First-principles data

Compound & Case & Method & Remark & Bond dissociation energy at 0 K [eV] \\
\hline
gas-phase dissociation InEtCl2 → InCl2 + C2H5 & - & ωB97M-V//ωB97X-D3(BJ) & not checked against measurements & 2.51 \\
the gas-phase dissociation RuCpCl → RuCl + Cp & - & B2GP-PLYP-D3(BJ)//ωB97X-D3(BJ) & not checked against measurements & 4.77 \\
the gas-phase dissociation ZrMeCl3 → ZrCl3 + CH3 & - & r2SCAN-D4//ωB97X-D3(BJ) & not checked against measurements & 2.85 \\
the gas-phase dissociation Co(CO)2(NO)(PH3) → Co(CO)(NO)(PH3) + CO & - & ωB97M-V//ωB97X-D3(BJ) & not checked against measurements; spin-contaminated & 1.21 \\
gas-phase dissociation GaCl(OiPr) → Ga(OiPr) + Cl & - & r2SCAN-D4//ωB97X-D3(BJ) & not checked against measurements & 2.39 \\
SiCl$_3$(SH) → SiCl$_2$(SH) + Cl (gas phase) & - & PBE0-D3(BJ)//ωB97X-D3(BJ) & not checked against measurements & 4.51 \\
the gas-phase dissociation RuF5 → RuF4 + F & - & ωB97M-V//ωB97X-D3(BJ) & not checked against measurements & 2.48 \\
IF$_3$ → IF$_2$ + F (gas phase) & - & r2SCAN-D4//ωB97X-D3(BJ) & not checked against measurements & 2.98 \\
gas-phase dissociation Mo(iPrCp)H2 → Mo(iPrCp)H + H & - & PBE0-D3(BJ)//ωB97X-D3(BJ) & not checked against measurements; a ground state's spin is unsure & 2.73 \\
bond breaking in a free RuCl molecule to give neutral Ru and Cl atoms & - & PBE0-D3(BJ)//ωB97X-D3(BJ) & not checked against measurements; includes a large, rough spin-orbit shift; an atom's spin-orbit lowering may be too small & 3.69 \\
TaCl$_2$(OH) → TaCl(OH) + Cl (gas phase) & - & CCSD(T)//ωB97X-D3(BJ) & not checked against measurements; a ground state's spin is unsure & 4.88 \\
gas-phase dissociation Al(vinyl)2 → Al(vinyl) + C2H3 & - & CCSD(T)//ωB97X-D3(BJ) & not checked against measurements & 2.21 \\
gas-phase dissociation WF5(OSiMe3) → WF4(OSiMe3) + F & - & PBE0-D3(BJ)//ωB97X-D3(BJ) & not checked against measurements & 4.96 \\
gas-phase dissociation Zr(iPr)Cl3 → ZrCl3 + iPr & - & B2GP-PLYP-D3(BJ)//ωB97X-D3(BJ) & not checked against measurements & 2.75 \\
gas-phase dissociation SnCl2(NEtMe) → SnCl2 + NEtMe & - & r2SCAN-D4//ωB97X-D3(BJ) & not checked against measurements & 1.08 \\
gas-phase dissociation NiCl2(NHMe2) → NiCl(NHMe2) + Cl & - & PBE0-D3(BJ)//ωB97X-D3(BJ) & not checked against measurements & 3.49 \\
reaction Al(PH$_3$)(g) → Al(g) + PH$_3$(g) & - & PBE0-D3(BJ)//ωB97X-D3(BJ) & not checked against measurements & 0.45 \\
the gas-phase dissociation SiMe(OMe)2 → Si(OMe)2 + CH3 & - & r2SCAN-D4//ωB97X-D3(BJ) & not checked against measurements & 1.79 \\
RuBr$_2$(CO)$_3$ → RuBr$_2$(CO)$_2$ + CO (gas phase) & - & B2GP-PLYP-D3(BJ)//ωB97X-D3(BJ) & not checked against measurements & 1.42 \\
SnH$_3$F → SnH$_3$ + F (gas phase) & - & r2SCAN-D4//ωB97X-D3(BJ) & not checked against measurements & 4.96 \\
MoH$_2$Cl → MoHCl + H (gas phase) & - & CCSD(T)//ωB97X-D3(BJ) & not checked against measurements & 2.45 \\
the gas-phase dissociation Mo(cod)(CO) → Mo(cod) + CO & cod: 1,5-cyclooctadiene & ωB97M-V//ωB97X-D3(BJ) & not checked against measurements & 1.39 \\
gas-phase dissociation InMe(OH)2 → InMe(OH) + OH & - & ωB97M-V//ωB97X-D3(BJ) & not checked against measurements & 3.75 \\
gas-phase dissociation AsCl2(NHMe) → AsCl(NHMe) + Cl & - & r2SCAN-D4//ωB97X-D3(BJ) & not checked against measurements & 3.33 \\
Si$_2$H$_5$ → SiH$_2$ + SiH$_3$ (gas phase) & - & PBE0-D3(BJ)//ωB97X-D3(BJ) & not checked against measurements & 2.60 \\
gas-phase dissociation InHMeCl → InMeCl + H & - & ωB97M-V//ωB97X-D3(BJ) & not checked against measurements & 2.93 \\
reaction Ru(OH)(g) → Ru(g) + OH(g) & - & B2GP-PLYP-D3(BJ)//ωB97X-D3(BJ) & not checked against measurements; an atom's spin-orbit lowering may be too small & 3.26 \\
the gas-phase dissociation RuI2(CO)2 → RuI(CO)2 + I & - & B2GP-PLYP-D3(BJ)//ωB97X-D3(BJ) & not checked against measurements & 2.27 \\
TiCl$_2$(NH$_2$) → TiCl(NH$_2$) + Cl (gas phase) & - & CCSD(T)//ωB97X-D3(BJ) & not checked against measurements & 4.95 \\
gas-phase dissociation Cu(hfac) → Cu + hfac & hfac: hexafluoroacetylacetonato & ωB97M-V//ωB97X-D3(BJ) & not checked against measurements & 3.77 \\
MnO(OH)$_2$ → MnO(OH) + OH (gas phase) & - & PBE0-D3(BJ)//ωB97X-D3(BJ) & not checked against measurements & 3.14 \\
gas-phase dissociation InMe(NEt2) → InMe + NEt2 & - & ωB97M-V//ωB97X-D3(BJ) & not checked against measurements & 1.02 \\